Ba2CaHf3O9 (Cmmm) by DFT (LDA) (remark: doubtful) → hole conductivity effective mass (directional harmonic mean) 1.196 m_e
HfSnSeS₃, sheet, +0.8% in-plane uniaxial strain perpendicular to the shortest lattice vector by revPBE → electron affinity (EA) 6.1 eV